Simulation summary

## amorphous SiO2 with 4.1 Si-CH3 per nm², surface O atom (bonded to 2 Si; 2.8 Å below the adsorbate-free surface's top heavy atom) beside reacted ClF3 (split into ClF (with no bond to the surface), CH3F (with CH3 from the slab, with no bond to the surface) and F (on Si)), coverage 0.69 per nm²
HSE06 ΔSCF on r2SCAN+rVV10 geometries results
remark: its lab check passed, but had no case like this; one small patch, and a learned potential made the glass; other products may be lower
core-level O 1s binding energy (from the vacuum level of the adsorbate-free surface, calibrated to one measured line): 537.35 eV
core-level O 1s binding-energy shift (relative to the substrate's own line): 0.07 eV

## alpha-aluminium oxide (R3̄c, rhombohedral), missing oxygen atom, charge +1, spin 1/2, about C2 symmetry, nucleus: O with 4 Al at 1.84 to 1.99 Å, 1.84 Å from the atom with the most spin, mean of 2 alike
r2SCAN on HSE06 geometries results
remark: in a test radical the isotropic part was over 25% off the all-electron value
isotropic ¹⁷O hyperfine coupling a: -10.3 MHz
axial ¹⁷O hyperfine coupling b (A∥ = a + 2b): -2.44 MHz

## amorphous InGaZnO₄ with a low mass density of 5.53 g cm⁻³, O atom (neighbours Ga at 1.84 Å (which has 4 O), Ga at 1.86 Å (3 O), In at 2.30 Å (6 O); 2.48 Å from the defect) at an O vacancy (charge +1; the missing O was bonded to 2 Ga and 3 Zn; nearest metals Ga at 1.6 Å, Zn at 2.3 Å, Zn at 2.4 Å, Ga at 2.4 Å and Zn at 2.4 Å)
HSE06 on r2SCAN geometries results
remark: a learned potential made the glass; this form is never the stable one in HSE06
net s spin on the atom (in its PAW sphere): 0.007 electrons
net p spin on the atom (in its PAW sphere): 0.059 electrons

## otherwise H-covered Si(001)-2×1 with rebonded SB steps, reaction SiH3CH3(g) → SiH2CH3* + H* (dissociative adsorption) at the two atoms of the upper terrace's last dimer (bare Si and bare Si), 4.73 nm² cell
transition-state theory on HSE06-D3(BJ)//r2SCAN+rVV10 with a ωB97M-V cluster correction results
remark: r2SCAN+rVV10 missed its lab check on barriers
log10 of the rate constant of crossing the barrier in s⁻¹ (from the adsorbed state, 800 °C): 10.8
log10 of the rate constant of crossing the barrier in s⁻¹ (from the adsorbed state, 1000 °C): 11.0

## oxygen vacancy (V_O) in the vicinity of the Al₂O₃/Si(001) interface, 0.2 Å inside amorphous Al₂O₃ from interface 1 between Al₂O₃ and the upper (001) surface of Si, site with 1 Al + 2 Si coordination
r2SCAN meta-GGA results
remark: one site in one model; shallow levels aren't counted
stable charge across the gap of Si: 0.00 e

## O interstitial in an amorphous In-Zn mixed oxide (In:Zn = 5:1 by moles of metal), at a site where it rests at charge 0 as a peroxide ion, with O bonded to In at 2.19 Å, In at 2.20 Å, In at 2.64 Å, and O bonded to In at 2.13 Å, In at 2.29 Å, Fermi level at the conduction band minimum, against ½O2
HSE06 (relaxed in HSE06) results
remark: a learned potential made the glass; not checked against measurements, and a related check on crystals missed; one site in one model; includes a lasting rearrangement of the glass
formation energy (charge 0): 0.75 eV

## dissociation of adsorbed Si₂ into 2 adsorbed Si atoms on Mo(110)
harmonic transition-state theory on rev-vdW-DF2 results
remark: this method missed its lab check on barriers; the saddle is mainly another motion than the bond's breaking
log10 of the forward rate constant in s⁻¹ (200 °C): 5.4
log10 of the forward rate constant in s⁻¹ (300 °C): 6.7
log10 of the forward rate constant in s⁻¹ (400 °C): 7.6
log10 of the backward rate constant in s⁻¹ (300 °C, per site at unit coverages): 7.3

## reaction Ru(tmm)(CO)3* + O* → Ru(CO)3* + CH2C(CH2)CH2O* on Ru(10-15), tmm: trimethylenemethane
r2SCAN+rVV10//rev-vdW-DF2 results
remark: this method puts whole depositions too far uphill
reaction energy (each species adsorbed separately): 0.38 eV

## the reaction Co(tmeda)* → Co* + tmeda* on Si-terminated CoSi2(111) precovered with 2.7 Co per nm², 1.12 nm² cell, tmeda: tetramethylethylenediamine
harmonic transition-state theory on r2SCAN+rVV10//rev-vdW-DF2 results
remark: the same calculation in rev-vdW-DF2 missed its lab check on clean surfaces' barriers; may include the slab's own magnetism; the barrier may be far too high, as the path may not begin at the reactant's lowest pose
log10 of the forward rate constant in s⁻¹ (200 °C): -1.7
log10 of the forward rate constant in s⁻¹ (300 °C): 1.0
log10 of the forward rate constant in s⁻¹ (400 °C): 2.9
log10 of the backward rate constant in s⁻¹ (300 °C, per site at unit coverages): 1.3

## AlOF in amorphous form, reaction Al* + NH3(g) → Al(NH3)* at a top Al atom (originally bonded to 4 F and 2 O), with surface reconstruction, 1.39 nm² surface cell
ωB97M-V//r2SCAN+rVV10 results
remark: not checked against measurements; a state may be metastable; one site of one small amorphous model
reaction energy of the ligand's uptake: -1.22 eV

## monoclinic HfO2 (P21/c), Rh on Hf's site, net spin 2 μB at charge +1 and 1 μB at charge 0
r2SCAN meta-GGA results
remark: the spin is unsure; such values missed their lab check
relaxation energy (charge +1, from the geometry of charge 0): 0.60 eV
Huang Rhys factor (charge +1, from the geometry of charge 0): 14
effective phonon energy (charge +1, along the +1/0 configuration coordinate): 30 meV
relaxation energy (charge 0, from the geometry of charge +1): 0.66 eV
Huang Rhys factor (charge 0, from the geometry of charge +1): 15
effective phonon energy (charge 0, along the +1/0 configuration coordinate): 31 meV

## β-Si₃N₄ (0001) facet functionalized with NH₂ at 6.0/nm² and NH at 6.0/nm², C atom (in C6H20N4Ta; bonded to 3 H and N; one of 6 alike) of the adsorbed product of the step N-Ta(NMe2)4* + NH3 → N-Ta(NH2)(NMe2)3* + HNMe2 (earlier: Ta(NMe2)5 binds at N-H and loses NMe2 as HNMe2), surface concentration Γ = 0.67 nm⁻²
PBEsol ΔSCF on r2SCAN+rVV10 geometries results
remark: its lab check passed, but had no case like this; the product may have lower forms
core-level C 1s binding energy (from the vacuum level of the adsorbate-free surface, calibrated to one measured line): 289.76 eV

## clean (110) facet of W, methoxo(methyl)bis(methylcyclopentadienyl)hafnium adsorbed on a full inhibitor layer of trimethoxy(propyl)silane (bound by Si(nPr)(OMe)3 → SiC5H13O2* + CH2O* + ½ H2; 2.0 per nm²), less one molecule per cell,, simulation cell cross-section 1.48 nm²
r2SCAN+rVV10 results
remark: the reference layer relaxed to a lower form
shortest distance from the molecule's C to the surface's W: 2.16 Å
height of the precursor's Hf above the undisturbed layer's top heavy atom: -0.6 Å
net Bader charge of the adsorbed molecule: -1.10 e

## amorphous In-Ga-Zn oxide (In:Ga:Zn = 3:1:2), In atom (bonded to 5 O; to 6 O without the defect; 2.46 Å from the defect) at an O vacancy holding one H (charge +1; as H on metal; the missing O was bonded to 3 In and 1 Zn; nearest metals Zn at 1.7 Å, In at 2.2 Å, In at 2.5 Å, In at 2.6 Å and In at 3.4 Å)
LAK on r2SCAN geometries results
remark: such values missed their lab check, which had only other elements; a learned potential made the glass; includes a lasting rearrangement of the glass
quadrupole coupling C_Q of ¹¹⁵In: 196 MHz

## non-crystalline In-Ga oxide of metal composition In:Ga = 1:2, H on metal at interstitial H (charge -1)
r2SCAN meta-GGA results
remark: such values missed their lab check, which had only other elements; a learned potential made the glass; some sites include a lasting rearrangement of the glass; most sites probably have a lower form
size of the quadrupole coupling C_Q of ²H (mean over 8 sites): 0.076 MHz
size of the quadrupole coupling C_Q of ²H (lowest of 8 sites): 0.055 MHz
size of the quadrupole coupling C_Q of ²H (highest of 8 sites): 0.089 MHz
scatter (1σ) of the size of the quadrupole coupling C_Q of ²H (over 8 sites): 0.011 MHz

## AlH(CH₃)I/Al₃Ta(110) (Al-terminated)
optB88-vdW//rev-vdW-DF2 results
remark: the same calculation in rev-vdW-DF2 missed its lab check on binding energies
harmonic free energy of adsorption at 10 Pa (200 °C): -0.71 eV
harmonic free energy of adsorption at 10 Pa (300 °C): -0.43 eV
harmonic free energy of adsorption at 10 Pa (400 °C): -0.16 eV

## polar o-ZrO₂ with 3.12% of the cations replaced by Sr and 1.56% of the O sites left vacant as compensation, film orientation (001), biaxial strain -3%, alloy model: one Zr₃₁SrO₆₃ SQS, domain state: single, tensor axes: 1 = long axis, 3 = P direction from the fluorite reference
r2SCAN+rVV10 results
clamped-ion elastic constant C33: 430 GPa

## amorphous InGaZnO_x (In/Ga/Zn molar ratio 2/1/1), O atom (bonded to 3 In and 1 Zn; 3.22 Å from the defect) at interstitial H (charge -1; as a hydroxyl; nearest metals In at 2.7 Å, In at 2.8 Å, In at 2.9 Å, Ga at 2.9 Å and Ga at 2.9 Å)
r2SCAN meta-GGA results
remark: such values missed their lab check; a learned potential made the glass; metals trap two of the electrons, and in HSE06 such forms are almost never as stable as charge +1; includes a lasting rearrangement of the glass
quadrupole coupling C_Q of ¹⁷O: 1.50 MHz
field-gradient asymmetry η: 0.87

## OH adsorbed on Rh(111) precovered with 7.0 Cl per nm², 1.01 nm² cell
rev-vdW-DF2 results
shortest bond from adsorbate O to surface Rh: 2.07 Å
O-H bond length within the adsorbate: 1.00 Å